Within r2SCAN, LaNi3Tc4O12 (Im-3, cubic) is found to have a bulk modulus B_0 of 222 GPa.
Within r²SCAN+rVV10, barium titanium borate (R-3, rhombohedral) is found to have a bulk modulus B_0 of 110 GPa.
Li2Mn3Al3B16 (P6/mmm, hexagonal) was studied in r2SCAN, where its bulk modulus B_0 equals 172 GPa.
Within r2SCAN, Na2MnCr2Se6 (C2/m, monoclinic) is found to have a bulk modulus B_0 of 41 GPa.